At the r2SCAN meta-GGA level, BaYF5 (space group P21/m) shows an energy offset between the first and second valence bands of 0.03 eV.